- orthorhombic dicobalt silicide (Co2Si) in Pnma, randomly located silicon vacancy defects (V_Si), 6.2 per 100 lattice sites, or 19% of the Si sites, begun with parallel moments, atoms at rest, averaged over directions: r²SCAN + Kubo-Greenwood on PBEsol geometries (remark: may be somewhat high, as the method gives the perfect crystal a resistivity too; unreliable and perhaps mostly an artifact, as the method gives even the perfect crystal a sizable resistivity; the host has few or slow carriers, so it may be off severalfold; any ferromagnetism of this host is weak, and may not be real; not fully relaxed; this functional tends to overestimate metals' moments) residual electrical resistivity of the up-spin subband alone (initial moments taken as spin up) 140 uOhm cm, single-spin-channel residual resistivity ρ0 (spin antiparallel to the initial magnetisation) 440 uOhm cm
- cubic cobalt monosilicide (CoSi) in P213, anti-site disordering, long-range order parameter 0.90, where 1 is ordered and 0 random, begun with parallel moments, atoms at rest, averaged over directions: r²SCAN + Kubo-Greenwood on PBEsol geometries (remark: not checked against measurements; unreliable and perhaps mostly an artifact, as the method gives even the perfect crystal a sizable resistivity; the host has few or slow carriers, so it may be off severalfold; this functional tends to overestimate metals' moments) residual electrical resistivity of the up-spin subband alone (initial moments taken as spin up) 700 uOhm cm, single-spin-channel residual resistivity ρ0 (spin antiparallel to the initial magnetisation) 800 uOhm cm
- tetragonal molybdenum disilicide (MoSi2) in I4/mmm, anti-site disordering, long-range order parameter 0.50, where 1 is ordered and 0 random, begun with parallel moments, atoms at rest, averaged over directions: LDA + Kubo-Greenwood on PBEsol geometries (remark: not checked against measurements; the true value may be far higher, owing to localization; the host has few or slow carriers, so it may be off severalfold; run without spin, though such a defect may be magnetic; the lattice partly rebuilt itself on relaxing; a cell changed shape, which a film might not allow; relaxed without spin) residual electrical resistivity of the up-spin subband alone (initial moments taken as spin up) 560 uOhm cm, single-spin-channel residual resistivity ρ0 (spin antiparallel to the initial magnetisation) 560 uOhm cm
- hexagonal vanadium disilicide (VSi2) in P6222, randomly located silicon vacancy defects (V_Si), 5.8 per 100 lattice sites, or 9% of the Si sites, begun with parallel moments, atoms at rest, averaged over directions: r²SCAN + Kubo-Greenwood on PBEsol geometries (remark: the host has few or slow carriers, so it may be off severalfold; some moments ended antiparallel, which may not be the lowest order; this functional tends to overestimate metals' moments) residual electrical resistivity of the up-spin subband alone (initial moments taken as spin up) 360 uOhm cm, single-spin-channel residual resistivity ρ0 (spin antiparallel to the initial magnetisation) 350 uOhm cm
- Ti5Si3 in P63/mcm, randomly placed Ti vacancies, 6.2 per 100 lattice sites, or 10% of the Ti sites, begun with parallel moments, atoms at rest, averaged over directions: PBEsol + Kubo-Greenwood (remark: the host has few or slow carriers, so it may be off severalfold; relaxed without spin) residual electrical resistivity of the up-spin subband alone (initial moments taken as spin up) 490 uOhm cm, single-spin-channel residual resistivity ρ0 (spin antiparallel to the initial magnetisation) 490 uOhm cm
- hexagonal cobalt (Co) in P63/mmc, randomly distributed N interstitials, 12.0 per 100 lattice sites, begun with parallel moments, atoms at rest, averaged over directions: LDA + Kubo-Greenwood on PBEsol geometries (remark: not checked against measurements; functionals differ widely on it) residual electrical resistivity of the up-spin subband alone (initial moments taken as spin up) 140 uOhm cm, single-spin-channel residual resistivity ρ0 (spin antiparallel to the initial magnetisation) 140 uOhm cm
- cubic cobalt disilicide (CoSi2) in Fm-3m, randomly distributed Co_Si substitutional defects, 2.9 per 100 lattice sites, or 4% of the Si sites, begun with parallel moments, atoms at rest, averaged over directions: LDA + Kubo-Greenwood on PBEsol geometries residual electrical resistivity of the up-spin subband alone (initial moments taken as spin up) 140 uOhm cm, single-spin-channel residual resistivity ρ0 (spin antiparallel to the initial magnetisation) 170 uOhm cm
- cubic trinickel aluminide (Ni3Al) in Pm-3m, randomly distributed Ni_Al substitutional defects, 12.0 per 100 lattice sites, or 48% of the Al sites, begun with parallel moments, atoms at rest, averaged over directions: PBEsol + Kubo-Greenwood (remark: spin-orbit coupling, which is left out, would probably raise it; any ferromagnetism of this host is weak, and may not be real) residual electrical resistivity of the up-spin subband alone (initial moments taken as spin up) 48 uOhm cm, single-spin-channel residual resistivity ρ0 (spin antiparallel to the initial magnetisation) 66 uOhm cm